DFT results

Compound  Symmetry  Theory  Lowest zone-centre optic mode frequency (negative when imaginary) [1/cm]  Isotropic average of the lattice thermal conductivity tensor at 300 K [W/mK]  Lattice thermal conductivity κ⊥ (normal to c) at 300 K [W/mK]  κL along the c axis at 300 K [W/mK]  Directionally averaged lattice thermal conductivity at 300 K without isotope scattering [W/mK]
KLiBe2As2  P-3m1  PET-MAD-S 1.6 (machine-learned potential)  74.55  7.670  10.17  2.675  7.738